Calculated properties

compound & case & functional & remark & barrier to migrate 10 Å from its lowest site [eV] \\
\hline
Ru interstitial in a-SiOCN with 11% H & defect charge 0, ensemble average over cells & r2SCAN+rVV10 on r2SCAN geometries & not checked against measurements; the glass is a bond-switching model; an electronic state is unsure; a lower path may be missing & 2.87 \\
Ba_i in amorphous InGaZnO4 & defect charge +2, ensemble average over cells & DD-PBE0 on r2SCAN geometries & not checked against measurements; a learned potential made the glass; a lower path may be missing & 4.26 \\
interstitial Ga atom in hydrogenated amorphous carbon (a-C:H) containing 36 at.% H & defect charge 0, ensemble average over cells & r2SCAN+rVV10 on r2SCAN geometries & not checked against measurements; the glass is a bond-switching model; charge or spin leaves the guest in some cells; a lower path may be missing & 2.45 \\
extra Sn atom in amorphous SiOₓ with x = 1.5 & defect charge 0, ensemble average over cells & HSE06 on r2SCAN geometries & not checked against measurements; the glass is a bond-switching model; an electronic state is unsure & 1.65 \\
Zn_i in amorphous CaMgSi2O6 & defect charge +2, ensemble average over cells & HSE06 on r2SCAN geometries & not checked against measurements; a learned potential made the glass & 1.99 \\
added Mo atom in hydrogenated amorphous silicon carbide with 42% H (SiC:H) & defect charge 0, ensemble average over cells & r2SCAN meta-GGA & not checked against measurements; the glass is a bond-switching model; a saddle is unconfirmed; a lower path may be missing & 3.86 \\
an extra Ca atom in amorphous sp²-bonded BN & charge 0, mean over cells & r2SCAN+rVV10 on r2SCAN geometries & not checked against measurements; the glass is a bond-switching model; the guest binds to a flaw of the glass in some cells; a lower path may be missing & 3.05 \\
K_i in amorphous CaMgSi2O6 & defect charge +1, ensemble average over cells & r2SCAN+rVV10 on r2SCAN geometries & not checked against measurements; a learned potential made the glass & 2.36 \\